r2SCAN predicts that Fe4Pt in R-3m has a volumetric mass density of 10.91 g/cm³, an energy above the convex hull of competing phases of 8 meV/atom, a cohesive energy of the solid of 5.04 eV/atom and a DOS at E_F of 0.49 per eV per atom.
HSE06 gives Fe2O(PO4) in I41md, no. 109 a calculated smallest direct gap of 1.36 eV and a volumetric mass density of 4.13 g/cm³. In the lab, Fe2O(PO4) (α, Pnma) shows a density of 4.039 g/cm³ (single crystal).